Calculated properties

PBEsol+DMFT gives N5TiW4 (space group No. 187) a largest screened d-shell local moment in the paramagnetic phase of 0.053 μ_B, a largest unscreened (instantaneous) d-shell local moment of 1.448 μ_B and a quasiparticle mass enhancement factor m*/mb of 1.023.

PET-OMAD-S (machine-learned potential) gives As2CaSrZn (space group No. 36) (under biaxial strain of -0.8% in the (100) plane) a lowest optical phonon frequency at Γ (imaginary shown as negative) of 77.38 cm^-1.

PBEsol gives MgZr3 (space group Pm-3m) an average DOS within approximately ±0.2 eV of the Fermi level of 1.045 states/eV per atom, a Drude ħω_p (rms average over x, y and z) of 2.955 eV and a product of resistivity and electron mean free path, averaged over directions of 17.21 10⁻¹⁶ Ω m².

SevenNet-l3i5 (machine-learned potential) gives Al2TaZn (space group No. 139) a Voigt–Reuss–Hill shear modulus of 38.01 GPa, a polycrystalline Young's modulus (Hill) of 104.1 GPa, an elastic tensor component C11 of 174.8 GPa, an elastic tensor component C12 of 165.2 GPa, an elastic tensor component C13 of 72.00 GPa and an elastic tensor component C33 of 233.2 GPa.

r²SCAN gives CuNi2Sc3 (space group No. 123) a ρλ figure of merit for c-axis transport of 11.07 10⁻¹⁶ Ω m².

LDA predicts that ordered Ba0.5Sr0.5Te (space group No. 123) has a computed minimum direct energy gap of 1.534 eV.

BLYP predicts that AuN2P (space group No. 122) has a lowest optical phonon frequency at Γ (imaginary shown as negative) of 58.39 cm^-1.

r²SCAN gives Ba2Au3Si (space group Pmm2) an atomic volume of 27.9 Å³ per atom.

HSE06 gives B19 MoPt (remark: without LO-TO splitting) a highest Γ-point phonon frequency of 230 cm^-1.

HISS gives SeTi2 (space group No. 194) (in the unit cell of Hf2Se) an average DOS within approximately ±0.2 eV of the Fermi level of 0.560 states/eV per atom.

EAM (force field) gives Fe2PdPt (space group No. 123) a compression modulus of 194 GPa.

HISS gives LaRh2Zn3 (space group P6/mmm) (remark: without LO-TO splitting) a highest Γ-point phonon frequency of 238 cm^-1.